Sr2AgSb (Fm-3m)
functional: GGA-PBEsol
E_form: -0.7 eV per atom